First-principles data

## orthorhombic HfSnTe₃ in Pnma
r²SCAN+rVV10 results
effective mass of electrons: 0.47 m_e

## rhombohedral Dy₆SeO₁₂ in R3̄
r²SCAN results
effective mass of electrons: 1.00 m_e

## monoclinic CsHSO₄ (cesium bisulfate) in P2₁/c
r²SCAN results
effective mass of electrons: 0.51 m_e

## hexagonal Ce₃BeCrS₇ in P6₃
r²SCAN results
effective mass of electrons: 5.00 m_e

## monoclinic GdCo₃O₆ in C2/m
r²SCAN+U results
effective mass of electrons: 1.30 m_e

## CrTa2O5N in P1
r²SCAN+U results
effective mass of electrons: 1.30 m_e

## orthorhombic CsCeAuTe₃ in Cmcm
r²SCAN+rVV10 results
effective mass of electrons: 41.00 m_e

## Rb3NaAg2H6 in P-3m1
r²SCAN results
effective mass of electrons: 1.00 m_e

## monoclinic Ag₃SiF₇ in Cm
r²SCAN results
effective mass of electrons: 0.62 m_e

## trigonal Mg₂Cd₂O₃(OH)₂ in P3̄m1
r²SCAN+rVV10 results
effective mass of electrons: 0.37 m_e

## double perovskite Cs₂NaBiBr₆
r²SCAN+rVV10 results
effective mass of electrons: 0.47 m_e

## tetragonal Rb₃Ca₂Br₆F in I4/mmm
r²SCAN+rVV10 results
effective mass of electrons: 0.40 m_e

## Cs3LaAc2Te6 in C2/m
r²SCAN+rVV10 results
effective mass of electrons: 0.52 m_e

## triclinic Ta₂OTe₄Br₁₀ in P1̄
r²SCAN+rVV10 results
effective mass of electrons: 1.70 m_e

## C18H17ClFNOS in P21
r²SCAN+rVV10 results
effective mass of electrons: 7.00 m_e

## trigonal AcAlMoO₆ in P312
r²SCAN results
effective mass of electrons: 1.50 m_e

## rhombohedral Ba₃YScS₆ in R3̄c
r²SCAN+rVV10 results
effective mass of electrons: 1.10 m_e

## cubic Cs₂InAlCl₆ in Fm3̄m
r²SCAN+rVV10 results
effective mass of electrons: 0.45 m_e

## Li3N in P6/mmm
r²SCAN results
effective mass of electrons: 0.36 m_e

## Ba7Cl2F12 in P-6
r²SCAN results
effective mass of electrons: 0.67 m_e

## monoclinic C₆H₁₀N₃O₁₁P₂Tb in C2/c
r²SCAN+rVV10 results
effective mass of electrons: 15.00 m_e

## tetragonal Ba₃ZnON₂ in P4/mmm
r²SCAN results
effective mass of electrons: 0.60 m_e

## orthorhombic CsDy₂Cu₃S₅ in Cmcm
r²SCAN results
effective mass of electrons: 0.73 m_e

## trigonal Ba₂Mn₂AlF₁₁ in P3₂
r²SCAN+U results
effective mass of electrons: 0.62 m_e